SnCa4S5 [No. 139] was studied in G₀W₀@r2SCAN (with r2SCAN's spin-orbit coupling added), where its computed least direct gap by G0W0 with spin-orbit coupling equals 0.91 eV and its computed excess of the least direct gap over the band gap by G0W0 with spin-orbit coupling equals 0.00 eV. Within HSE06, KSrBr3 [R-3] is found to have a computed band gap of 5.81 eV.